With PET-MAD-S 1.6 (machine-learned potential), we obtain for the (11-20) surface of PbCdS2 (R-3m) (8.0 Å film) a γ_surf of 0.37 J/m2.

Calculations on the (100) surface of ordered Ga0.5Al0.5 (Aem2) (18.3 Å film) with PBEsol (remark: doubtful: it includes the strain energy of another functional's geometry) yield a γ_surf of 0.79 J/m2.

Calculations on the (11-20) surface of B2NP (R3m) (5.8 Å film) with PBEsol yield a γ_surf of 0.22 J/m2.

With r2SCAN, we obtain for the (100) surface of RuNiAl3 (I4mm) (7.6 Å film) a γ_surf of 2.48 J/m2.

Calculations on the (10-10) surface of Li2RhPtGa4 (R-3m) (6.3 Å film) with PBE yield a γ_surf of 1.01 J/m2.

With PET-OMat-S (machine-learned potential), we obtain for the (010) surface of HfTiN (Cmmm) (15.0 Å film) a γ_surf of 2.22 J/m2.

Calculations on the (111) surface of fluorite-type cobalt disilicide (18.4 Å film) with MACE-MPA-0 (machine-learned potential) yield a γ_surf of 1.51 J/m2.

With RPBE, we obtain for the (100) surface of Li2Sn5 (P4/mbm) (10.2 Å film) (remark: doubtful: it includes the strain energy of another functional's geometry) a γ_surf of 0.38 J/m2.

With MACE-MPA-0+D3(BJ) (machine-learned potential), we obtain for the (11-20) surface of ordered TiPtGe0.5Si0.5 (R3m) (8.3 Å film) a γ_surf of 2.29 J/m2.

Calculations on the (001) surface of AlSc2N3 (I4/mmm) (19.6 Å film) with PBEsol (remark: doubtful: it includes the strain energy of another functional's geometry) yield a γ_surf of 1.19 J/m2.

With r2SCAN+D4, we obtain for the (110) surface of dilithium metasilicate (Li2SiO3) (Cmc2_1) (4.6 Å film) (remark: doubtful: it includes the strain energy of another functional's geometry) a γ_surf of 1.79 J/m2.

Calculations on the (10-10) surface of wurtzite gallium mononitride (P6_3mc) (11.2 Å film) with PBE yield a γ_surf of 1.56 J/m2.

Calculations on the (0001) surface of β-trisilicon tetranitride (P6_3/m) (4.4 Å film) with SevenNet-l3i5 (machine-learned potential) yield a γ_surf of 2.78 J/m2. In experiments on Si3N4 (phase not stated), the mean surface energy is 1.8 J/m² (clean powder).

With PBE, we obtain for the (010) surface of TaW2Mo2 (Fmm2) (4.5 Å film) a γ_surf of 2.82 J/m2.

Calculations on the (001) surface of cobalt metal (Co) (Fm-3m) (12.3 Å film) with MACE-MPA-0 (machine-learned potential) yield a γ_surf of 2.61 J/m2. Experiment gives Co (Fm-3m) a mean surface energy of 2.282 J/m² (high temperature, near melting point).

Calculations on the (100) surface of ordered ZnSe0.2Te0.8 (I-4) (14.2 Å film) with PET-MAD-S 1.6 (machine-learned potential) yield a γ_surf of 0.64 J/m2.

With PET-OMAD-S (machine-learned potential), we obtain for the (110) surface of Sc4AlN5 (I4/m) (9.8 Å film) a γ_surf of 2.15 J/m2.

Calculations on the (100) surface of Ag4TiS4 (I-42m) (8.8 Å film) with PBEsol yield a γ_surf of 0.61 J/m2.

With BLYP, we obtain for the (11-20) surface of BaAl2P2 (P6_3/mmc) (6.0 Å film) a γ_surf of 0.64 J/m2.

Calculations on the (100) surface of ordered Sn0.5Ge0.5O2 (P-42_1m) (9.3 Å film) with PBE yield a γ_surf of 0.89 J/m2.

With PW91, we obtain for the (11-20) surface of LuF3 (P-3m1) (5.8 Å film) (remark: doubtful: it includes the strain energy of another functional's geometry) a γ_surf of 0.52 J/m2.

Calculations on the (100) surface of Ni2PI (Pmn21) (3.5 Å film) with PBE yield a γ_surf of 0.16 J/m2.

Calculations on the (001) surface of Ta2NbSi6 (C222) (6.6 Å film) with PBE yield a γ_surf of 2.37 J/m2.

Calculations on the (100) surface of CoNiSi4 (C2/m) (6.2 Å film) with PBE (remark: doubtful: it includes the strain energy of another functional's geometry) yield a γ_surf of 1.28 J/m2.

With PBEsol, we obtain for the (100) surface of Si9C (Imm2) (5.5 Å film) a γ_surf of 1.28 J/m2.

Calculations on the (001) surface of pyrite-type platinum diphosphide (8.6 Å film) with PBE (remark: doubtful: it includes the strain energy of another functional's geometry) yield a γ_surf of 1.46 J/m2.

Calculations on the (11-20) surface of CaCuP (P6_3/mmc) (6.0 Å film) with PET-OMat-S (machine-learned potential) yield a γ_surf of 1.15 J/m2.

With r2SCAN, we obtain for the (11-20) surface of AlTaCSi (R3m) (7.6 Å film) a γ_surf of 1.82 J/m2.

Calculations on the (11-20) surface of Si2CGe (R3m) (5.0 Å film) with revPBE+D3(BJ) (remark: doubtful: it includes the strain energy of another functional's geometry) yield a γ_surf of 1.07 J/m2.

With AM05, we obtain for the (10-10) surface of wurtzite aluminum monophosphide (13.4 Å film) a γ_surf of 0.84 J/m2.

With PBE, we obtain for the (100) surface of ordered Zr0.5Ti0.5Si (Pmn2_1) (9.3 Å film) a γ_surf of 1.83 J/m2.

With MACE-MPA-0 (machine-learned potential), we obtain for the (100) surface of PtPdGe2 (Pmn21) (7.3 Å film) a γ_surf of 1.07 J/m2.